Si(OEt)4 adsorbed on fluorinated monoclinic HfO2(-111), with 18.3 F per nm², molecular adsorption, coverage 0.76 nm⁻²
functional: r2SCAN+rVV10
remark: the surface is metastable, as it has a lower form; a bond of the surface opens
shortest bond from adsorbate O to surface Hf: 2.26 Å
largest change in C-O bond length on adsorption: 0.047 Å
largest change in Si-O bond length on adsorption: 0.041 Å
largest change in C-C bond length on adsorption: -0.010 Å